Within r2SCAN meta-GGA, Al2SiO5 (Cmcm) is found to have an enthalpy of formation of -3.15 eV/atom. In experiments on Al2SiO5 (sillimanite, Pnma), the formation enthalpy is -2587.8 kJ/mol (298 K). Within GGA-PBE, NbVCo3Cu3 (P-4m2) (remark: doubtful: it includes the strain energy of another functional's geometry) is found to have an enthalpy of formation of 0.11 eV/atom. Ir2B3C (Pmn21, #31) was studied in r2SCAN+rVV10 (remark: doubtful: it includes the strain energy of another functional's geometry), where its enthalpy of formation equals 0.11 eV/atom. Within GGA-PBEsol, YScBN3 (I4mm, #107) is found to have an enthalpy of formation of -0.82 eV/atom. sodium tin oxide (Na2Sn2O5) (P4/mmm, #123) was studied in SevenNet-l3i5 (machine-learned potential), where its enthalpy of formation equals -1.49 eV/atom. titanium vanadium oxide (TiVO3) (R3c, #161) was studied in GGA-PBE, where its enthalpy of formation equals -2.64 eV/atom. Pd2Ge (P63/mmc) was studied in revTPSS (remark: doubtful: it includes the strain energy of another functional's geometry), where its enthalpy of formation equals -0.49 eV/atom. indium lithium oxide (InLiO) (P4/mmm, #123) was studied in GGA-PBEsol, where its enthalpy of formation equals -1.18 eV/atom. Within GGA-PBE, MoMn4BP (Cmc21, #36) is found to have an enthalpy of formation of -0.31 eV/atom. HfTa3Se5O3 (Pmm2) was studied in SevenNet-l3i5 (machine-learned potential), where its enthalpy of formation equals -1.39 eV/atom. Within TPSS, Ba2LaTaO6 (C2/m) (remark: doubtful: it includes the strain energy of another functional's geometry) is found to have an enthalpy of formation of -3.12 eV/atom. Within GGA-PBE, Cr3Mn7Al16 intermetallic (R3m, #160) is found to have an enthalpy of formation of -0.15 eV/atom.